## Ru in P63/mmc, Ga on Ru's site at the I2 stacking fault on (0001)
r2SCAN results
remark: this method missed its lab check; the reference site may not be converged
change in the fault energy per 1% of sites (estimated for a dilute random solution): -27.2 mJ/m²